Simulation summary

Task: estimate the SevenNet-0 (machine-learned potential) result for Ni2Ga2Si (space group C2/m).
Answer: mean atomic volume 13.4 Å^3/atom